First-principles data

Crystal & Symmetry & System & Theory & Remark & Surface energy per unit area [J/m2] \\
\hline
(11-20)-oriented rhombohedral Hg surface & - & - & r2SCAN+rVV10 & - & 0.55 \\
Sc2ZrGe3 & Cmcm & (103) surface & DFT (r2SCAN) & - & 1.17 \\
(001)-oriented LuSc2Ge3 surface & #63 & - & DFT (r2SCAN) & - & 1.24 \\
(101)-oriented Fe4B surface & #114 & - & DFT (r2SCAN) & - & 2.31 \\
(001)-oriented Ba4SrAs4 surface & #64 & - & DFT (r2SCAN) & - & 0.46 \\
NaGaGeO4 & R3 & (21-31) surface & DFT (r2SCAN) & perhaps lowered by a distortion & 1.16 \\
(10-11)-oriented Hf2GeN surface & #194 & - & DFT (r2SCAN) & - & 1.53 \\
pirquitasite (Ag2ZnSnS4) & #82 & (211) surface & r2SCAN+rVV10 & - & 0.64 \\